Computed values

Ga adatom on substrate-free graphene with a 5/7-ring tilt grain boundary of misorientation 21.8° by HSE06+rVV10 on r2SCAN+rVV10 geometries (remark: not checked against measurements) -> barrier to pass through the sheet from where it lands 7.58 eV
single Ru atom on S-deficient freestanding monolayer 1T-PtS2, one S atom removed from the top surface by HSE06+rVV10 on r2SCAN+rVV10 geometries (remark: not checked against measurements; from below, a trap on the path costs more to leave; assumes that the spin changes freely) -> barrier to pass through the sheet from where it lands (from above) 2.65 eV, barrier to pass through the sheet from where it lands (from below) 1.64 eV
one K atom on free-standing monolayer 1H-MoSe2 with O in place of one Se of the upper face by RPBE on r2SCAN+rVV10 geometries (remark: not checked against measurements) -> barrier to pass through the sheet from where it lands (from above) 7.78 eV, barrier to pass through the sheet from where it lands (from below) 7.31 eV
Sb adatom on substrate-free graphene with a 5/7-ring tilt grain boundary of misorientation 21.8° by r2SCAN+rVV10 (remark: not checked against measurements; assumes that the spin changes freely) -> barrier to pass through the sheet from where it lands 8.06 eV
one Ru atom on free-standing monolayer 1T-HfSe2 with one Se vacancy in the upper face by RPBE on r2SCAN+rVV10 geometries (remark: not checked against measurements; may not be converged; a trap on the path costs more to leave; assumes that the spin changes freely) -> barrier to pass through the sheet from where it lands (from above) 0.85 eV, barrier to pass through the sheet from where it lands (from below) 1.31 eV
single Al atom on freestanding pristine monolayer 1H-MoTe2 by RPBE on r2SCAN+rVV10 geometries (remark: not checked against measurements; a trap on the path costs more to leave) -> barrier to pass through the sheet from where it lands 1.54 eV
one Au atom on free-standing monolayer 1H-MoSe2 with two neighbouring empty Se columns by HSE06+rVV10 on r2SCAN+rVV10 geometries (remark: not checked against measurements) -> barrier to pass through the sheet from where it lands 2.31 eV
one Sn atom on free-standing monolayer 1H-TaS2 with O in place of one S of the upper face by r2SCAN+rVV10 on rev-vdW-DF2 geometries (remark: not checked against measurements; noisy, as this method makes the sheet falsely magnetic) -> barrier to pass through the sheet from where it lands (from above) 5.78 eV, barrier to pass through the sheet from where it lands (from below) 5.71 eV
single Cu atom on unsupported monolayer hexagonal BN with one B vacancy at 2% equibiaxial tensile strain by r2SCAN+rVV10 (remark: not checked against measurements; leaving the opening costs more) -> barrier to pass through the sheet from where it lands 0.66 eV
one Ta atom on suspended single-layer 1T-ZrS2 with a closest-spaced pair of V_S, one per face by RPBE on r2SCAN+rVV10 geometries (remark: not checked against measurements; the empty opening is metastable; a trap on the path costs more to leave) -> barrier to pass through the sheet from where it lands 1.22 eV
one Y atom on an ideal, vacancy-free GaS ML membrane (freestanding) by HSE06+rVV10 on r2SCAN+rVV10 geometries (remark: not checked against measurements; a trap on the path costs more to leave; assumes that the spin changes freely) -> barrier to pass through the sheet from where it lands 0.60 eV
one Al atom on suspended single-layer 1H-MoSe2 containing one Mo vacancy by r2SCAN+rVV10 (remark: not checked against measurements; the atom falls into the opening, which then holds it; leaving the opening costs more) -> barrier to pass through the sheet from where it lands 0.00 eV
one Rh atom on free-standing pristine monolayer 1T-HfS2 by rev-vdW-DF2 on r2SCAN+rVV10 geometries (remark: not checked against measurements) -> barrier to pass through the sheet from where it lands 2.30 eV
one Ta atom on free-standing single-layer h-BN with a one-ring hole of six atoms, mono-H-terminated at its 6 rim atoms by rev-vdW-DF2 on r2SCAN+rVV10 geometries (remark: not checked against measurements; a trap on the path costs more to leave; leaving the opening costs more) -> barrier to pass through the sheet from where it lands 0.10 eV
one Ag atom on an ideal, vacancy-free GaS ML membrane (freestanding) by HSE06+rVV10 on r2SCAN+rVV10 geometries (remark: not checked against measurements) -> barrier to pass through the sheet from where it lands 1.21 eV
single Ag atom on S-deficient freestanding monolayer 1T-SnS2, one S atom removed from the top surface by r2SCAN+rVV10 (remark: not checked against measurements) -> barrier to pass through the sheet from where it lands (from above) 1.35 eV, barrier to pass through the sheet from where it lands (from below) 1.32 eV